Computed values

- Pb₂CSe₂ (#119), N-for-C substitution (N(C)), 1 in every 5 substituted: SevenNet-0 (machine-learned potential) (remark: doubtful: it includes the strain energy of another functional's geometry) substitution energy E_sub -1.90 eV
- SiGeO4 (C2221): SevenNet-0+D3(BJ) (machine-learned potential) mean atomic volume 14.1 Å³ per atom
- TiMo, (001) slab, approx. thickness: 10 Å, orientation: {211} (parent cubic basis), substitution: Hf for outermost Ti: PW91 work function Φ 3.37 eV
- InAlS₃ (#148), neutral Al monovacancy (V(Al)), 30-site supercell, all Δμ = 0 relative to the elemental phases: MACE-MPA-0 (machine-learned potential) ΔEf 4.12 eV
- Mg3CdS4 (Pm-3m): GGA-PBE mean atomic volume 18.8 Å³ per atom
- W2Cr5 (C2/m), (110) surface, 4.0 Å film: r²SCAN (remark: doubtful) specific surface energy 3.38 J/m²
- alpha-TiCl3 (R-3), sheet, 1 layer: r2SCAN+rVV10 largest single-site spin moment (m_max) 0.894 μB
- HfTiGeSi3 (C2): MACE-MPA-0 (machine-learned potential) (remark: without LO-TO splitting) maximum zone-center phonon frequency (no LO-TO splitting) 320 1/cm